crystal; symmetry; functional; near-Fermi-level density of states (DOS, window half-width ≈ 0.2 eV) [states/eV per atom]
PtNiGe2Si2; R-3m; LDA; 0.339